[r²SCAN] amorphous oxide of Ga and Zn in the atomic ratio 2:1, 48 Ga atoms, defect-free, quenched sample 4 (remark: not checked against measurements; a learned potential made the glass): standard deviation of the initial-state Ga 1s core-level shift across atoms = 0.24 eV, lowest initial-state Ga 1s BE shift relative to the site average = -0.40 eV, maximum initial-state Ga 1s binding-energy shift relative to the mean over these atoms = 0.47 eV